DFT results

Compound & System & Functional & Remark & Zn 2p ⟨ΔE$_b$⟩ over 4 Zn sites (zero at the mean Zn binding energy of the film without defects) [eV] & Lowest Zn 2p binding energy shift among 4 Zn sites with respect to the Zn average in the defect-free film [eV] & ΔBE(Zn 2p) relative to the Zn mean in the defect-free film (max of 4 Zn sites) [eV] \\
\hline
amorphous Ga-Zn-O with Ga:Zn = 1:5 & nearest metal to an H on metal at an O vacancy holding one H (charge +1) & r²SCAN ΔSCF & not checked against measurements; a learned potential made the glass; without the cell's charged background, about 0.2 eV higher per unit of positive charge; some sites include a lasting rearrangement of the glass & 0.35 & 0.05 & 0.70 \\